{"formula": "Ba2In2Al", "sg": "#12", "xc": "DFT (r2SCAN)", "bulk resistivity times mean free path along the axis where the product is largest [×10⁻¹⁶ Ω m²]": 103}